Computed values

3R-MoS2 (R3m)
functional: PBE+D2
conduction-band effective mass: 0.62 m0
experimental value: MoS2 (P63/mmc): electron mass = 0.85 m_e (approximate, electron-doped surface layer, density of order 1e13 cm-2, ARPES)

Ba2SnPbS4 (P21, #4)
functional: r²SCAN
conduction-band effective mass: 0.38 m0

BN (P-6m2), sheet, 4 layers
functional: LDA
conduction-band effective mass: 0.53 m0

SnGe2SiO8 (Pm)
functional: r²SCAN
conduction-band effective mass: 0.28 m0

In5GaAl2P6Sb2 (Fmm2, #42)
functional: r²SCAN
conduction-band effective mass: 0.10 m0

Al6As2PSb3 (P31m)
functional: GGA-PBEsol
remark: doubtful: the gap is so narrow that the bands may be inverted
conduction-band effective mass: 0.12 m0

Cd4HgTe5 (I-4, #82)
functional: RPBE
conduction-band effective mass: 0.05 m0

MgGe5O6 (Pmm2, #25)
functional: r²SCAN+rVV10
conduction-band effective mass: 0.45 m0

ZnZrO3 (R3c, #161)
functional: GGA-PBEsol
conduction-band effective mass: 0.48 m0

InGa2Se3 (Cm)
functional: r²SCAN+D3(BJ)
conduction-band effective mass: 0.13 m0

GeSn2S3Se3 (Cm, #8), free-standing 2D crystal, 1-layer-thick film
functional: rev-vdW-DF2
conduction-band effective mass: 0.34 m0

VCoSi (F-43m, #216)
functional: LDA
conduction-band effective mass: 0.33 m0